Computed values

aqueous [Cu(H3SiO4)(H2O)5]⁺, octahedral, doublet, ligand bound by 1 O, protonated at O ×3; ligand, in any protonation state: silicate by B3LYP-D4/C-PCM with no outer waters → Cu–O(ligand) distance 1.913 Å, length of the shortest Cu–OH₂ bond 2.031 Å, maximum Cu–O(water) bond length 2.398 Å
aqueous [Cu(NO3)(OH)(H2O)3], square pyramidal, doublet, ligand bound by 1 O; ligand, in any protonation state: nitrate by B3LYP-D4/C-PCM with no outer waters → Cu–O(ligand) distance 2.014 Å, bond length R(Cu–OH) 1.880 Å, length of the shortest Cu–OH₂ bond 2.078 Å, maximum Cu–O(water) bond length 2.303 Å